AgAu2Zn2 [P4/mbm, tetragonal] by r2SCAN -> PDOS(EF) of silver 4d orbitals per eV per atom of Ag 0.032, PDOS(EF) of gold 5d orbitals per eV per atom of Au 0.052, PDOS(EF) of zinc 3d orbitals per eV per atom of Zn 0.005
Y3Cu2Ge4 [C2/m, monoclinic] by r2SCAN -> mean Y Bader volume 16.0 Å³, mean Cu Bader volume 17.3 Å³, mean Ge Bader volume 23.6 Å³
Ni2RhSb [C2/m, monoclinic] by r2SCAN -> magnetization M 0.00 μB per atom
Sr2Ag(AsO4)2 [C2/m] by r2SCAN -> V/N 16.0 Å^3/atom
CaCu3Pt4O12 [Im-3] by r2SCAN -> ⟨q_Bader⟩(Ca) 1.64 e, ⟨q_Bader⟩(Cu) 1.22 e, ⟨q_Bader⟩(Pt) 1.64 e, ⟨q_Bader⟩(O) -0.99 e
Ba6Sn2NS [Fm-3m] by r²SCAN+rVV10 -> reflectivity (450 nm) 41 %, reflectivity (550 nm) 36 %, reflectivity (633 nm) 33 %, reflectivity (650 nm) 33 %
LiSCN [Pnma] by r2SCAN -> ⟨q_Bader⟩(Li) 0.91 e, ⟨q_Bader⟩(C) 0.53 e, ⟨q_Bader⟩(N) -1.56 e, ⟨q_Bader⟩(S) 0.12 e
La4GaSb [C2/c, monoclinic] by r2SCAN -> dNN(Ga–Ga) 3.15 Å, dNN(La–La) 3.18 Å, nearest-neighbour La–Ga distance 3.21 Å, nearest-neighbour La–Sb distance 3.32 Å